Within PBEsol on r²SCAN geometries, Be diffusion via vacancies in titanium silicon carbide (Ti3SiC2) (space group P6_3/mmc) (on Si's site, paired with a vacancy of Si) (remark: not checked against measurements; activation energies built on it missed their lab check) is found to have an activation energy for migration within the (001) plane of 0.86 eV and a highest saddle-point energy for solute jumps, relative to the most stable solute–vacancy pair of 0.74 eV. A defect pair of a missing In atom and a substitutional Zr impurity at the In site in bixbyite indium oxide (charge -1, spin 1/2, on the In site with 6 O at a mean 2.18 Å and the In site with 6 O at a mean 2.19 Å, about C1 symmetry, nucleus: O with 4 In at 2.16 to 2.22 Å, 2.66 Å from the atom with the most spin) was studied in DD-PBE0 on HSE06 geometries (remark: this charge is never the stable one; the sign means little, as η is near 1), where its e²qQ/h for ¹⁷O equals -1.36 MHz. Within DFT (PBEsol), the band of the bend of OH bonded to two Hf (the higher in wavenumber of 2 such; 2 modes per cell) at the reacting site before the step O-H* + MoF6 → O-MoF5* + HF on hydroxylated monoclinic HfO2(-111) with terminal and bridging OH densities of 2.3 and 2.3 nm⁻² respectively (1.3 nm² cell) (remark: not checked against measurements; other bonds also changed, which the equation doesn't show) is found to have an infrared intensity I⊥ (per cell, field perpendicular to the surface plane) of 0.7 km/mol. The band of the symmetric P-H stretch of PH2 bonded to Si (one mode per cell) at the reacting site after the step PH3(g) → PH2* + H* (at the two atoms of one dimer (bare Si and bare Si)) on clean Si0.25Ge0.75(001)-2×1 (2.5 nm² cell) was studied in rev-vdW-DF2 (remark: the product may have lower forms), where its harmonic vibrational frequency equals 2255 cm⁻¹. Within DFT (LDA), vacancy-compensated Mg-doped Pca2₁ HfO2, Mg on 6.25% of cation sites and vacancies on 3.12% of O sites (clamped to the polar phase's (001) plane at -2% biaxial strain, in its own lowest orientation, one quasi-random Hf30Mg2O62 cell) (remark: not checked against measurements) is found to have a pseudocubic short-axis length of 4.882 Å, an intermediate axis length of the pseudocubic unit cell of 5.052 Å and a length of the longest pseudocubic cell edge of 5.188 Å. The band of the C-H stretch of CH3 bonded to two Rh (the higher in wavenumber of 2 such; one mode per cell) at the reacting site after the step OMe* → O* + CH3* (earlier: OMe is adsorbed alone) on bare Rh(111) (1.0 nm² cell) was studied in r²SCAN+rVV10 (remark: such values missed their lab check in r2SCAN+rVV10; the product may have lower forms), where its harmonic vibrational frequency equals 3002 cm⁻¹, its fundamental frequency in the Morse oscillator model equals 2867 cm⁻¹ and its harmonic freq. (deuterated, H → D) equals 2175 cm⁻¹. Within rev-vdW-DF2, the band of the bend of OH bonded to Ga (the lower in wavenumber of 2 such; one mode per cell) at the reacting site before the step O-H* + HfCl4 → O-HfCl3* + HCl on amorphous InGaZnO4 surface carrying 6.9 × 10¹⁴ OH/cm² (1.2 nm² cell) (remark: not checked against measurements; one small patch, and a learned potential made the glass) is found to have an infrared intensity I⊥ (per cell, field perpendicular to the surface plane) of 6.5 km/mol. A defect pair of a H interstitial and a substitutional Be impurity at the Si site in 4H-silicon carbide (4H polytype, charge 0, spin 1/2, on the quasi-cubic site of Si, about C1 symmetry, nucleus: H with 1 C at 1.08 Å, part of the defect, 2.45 Å from the atom with the most spin) was studied in r²SCAN on HSE06 geometries, where its isotropic component of the ¹H hyperfine tensor equals 0.09 MHz, its ¹H anisotropic hyperfine constant b (A∥ = a + 2b) equals 1.60 MHz and its Voronoi spin population of the atom equals 0.003 electrons. Within DFT (PBEsol), the band of the bend of OH bonded to Si (mixed with the Si-O stretch of OH bonded to Si; motion of the slab's own bonds; 5 modes per cell) at the reacting site after the step Hf-O-H* + ZrCl4 → Hf-O-ZrCl3* + HCl (earlier: HfCl4 binds at O-H and loses Cl as HCl, then H2O replaces the grafted group's Cl with OH, releasing HCl (three times)) on α-cristobalite SiO2(101) with 4.9 single silanols per nm² (1.6 nm² cell) (remark: not checked against measurements; the product may have lower forms; rough, from few k-points) is found to have a total in-plane IR intensity per cell (both components added) of 690 km/mol. Within DFT (r2SCAN), a Ga atom (bonded to 4 O; 3.02 Å from the defect) at interstitial H (charge +1; as a hydroxyl; nearest metals Ga at 2.4 Å, Ga at 2.4 Å, Ga at 2.8 Å, Zn at 2.9 Å and Ga at 3.0 Å) in amorphous Ga-Zn oxide (Ga:Zn = 5:1) (remark: such values missed their lab check; a learned potential made the glass) is found to have a quadrupole interaction constant C_Q of the ⁷¹Ga nucleus of -9.1 MHz and an asymmetry parameter of the nuclear quadrupole interaction of 0.44. the •Ga≡N3 defect near the interface of SiO2 on polar-face GaN (0.7 Å into the GaN from interface 1, the Ga face, (0001), of GaN against SiO2, total charge 0, reaction: among the atoms of Ga-H + HF, a step that breaks Ga-O and F-H and forms Ga-F and H-H) was studied in r²SCAN+rVV10 (remark: one path at one site in one model; a more direct path may be much lower; the H2 is bound to the site; an end point may not be fully relaxed; the top is that of the reactants' approach, before the bond breaks; more than one step, with one saddle converged; the path dips below its end; not checked against measurements), where its reverse activation energy equals 0.94 eV. Within hybrid DFT (HSE06), V_O+F near the SiO2-on-Si(001) interface (model 3) (0.4 Å into the amorphous SiO2 from interface 1) (remark: one site in one model; not checked against measurements) is found to have an E_bind(F) referenced to F interstitial 5.2 Å deep in a-SiO2, EF = EV of Si, positive for binding of 2.43 eV.